Y2Au3Zn2 (space group Cmcm) | DFT (r2SCAN) | width of hyperbolic range: 0.00 eV | mean interband ε2 from 800 to 2500 nm: 53
KLi3Fe(C2O4)3 (space group C2/c) | r2SCAN+U | elastic constant (C11): 49.4 GPa | elastic constant (C12): 30.3 GPa | elastic constant (C13): 32.7 GPa | elastic constant (C22): 53.9 GPa | elastic constant (C23): 32.9 GPa | elastic constant (C33): 48.1 GPa
La4RuZn2 (space group C2/m) | DFT (r2SCAN) | electrons per atom (filled shells, Zn 3d): 9.9 | band centre from the Fermi level (filled shells, Zn 3d): -7.18 eV
LiTc2Br8 (space group P1) | r2SCAN+rVV10 | energy above hull: 20 meV/atom | cohesive energy: 3.19 eV/atom | density: 4.77 g/cm³
Bi2V3(PO4)6 (space group P1) | r2SCAN+U | theoretical band gap: 0.85 eV
Mg4CuAg2 (space group R-3m) | DFT (r2SCAN) | unscreened plasma energy of free electrons: 6.29 eV | least unscreened plasma energy over polarisations: 5.31 eV | lowest plasmon: 9.62 eV | plasmonic quality −ε1/ε2 at 633 nm: 1.2 | sunlight absorbed by an opaque piece: 21 % | daylight through a 10 nm film: 29 %
Ca2CrTaO6 (space group P2_1/m) | r2SCAN+U | largest spin moment within a sphere: 2.40 μB | best other order less best altermagnet: -3.3 meV per magnetic atom
Cr2MnC2 (space group Cmcm) | DFT (r2SCAN) (remark: metallic, and in good metals electrons carry most of the heat) | bulk over shear modulus: 1.65 | longitudinal sound speed: 7.74 km/s | transverse sound speed: 4.48 km/s | mean sound speed: 4.97 km/s | Debye temperature: 710 K | minimum lattice thermal conductivity: 2.1 W/(m K)
Sr3YZn4 (space group P4/mmm) | DFT (r2SCAN) | unscreened plasma energy of free electrons: 3.81 eV | least unscreened plasma energy over polarisations: 1.89 eV | lowest plasmon: 11.29 eV | plasmonic quality −ε1/ε2 at 633 nm: 0.47 | sunlight absorbed by an opaque piece: 36 % | daylight through a 10 nm film: 36 %
CsTi3F9 (space group C2/m) | r2SCAN+U | field gradient Vzz (Cs): 3.99 ×10²¹ V/m² | field gradient's asymmetry (Cs): 0.26 | quadrupole coupling size (Cs): 0.331 MHz | highest NQR line (Cs): 0.070 MHz
Zr6CO (space group P-31c) | DFT (r2SCAN) | mean Bader charge (Zr): 0.64 e | mean Bader charge (C): -2.34 e | mean Bader charge (O): -1.52 e
MgZr8 (space group I4/mmm) | DFT (r2SCAN) | interband ε2 (0.5 eV): 116 | interband ε2 (0.75 eV): 73 | interband ε2 (1 eV): 53 | interband ε2 (1.25 eV): 33 | interband ε2 (1.5 eV): 25 | interband ε2 (2 eV): 19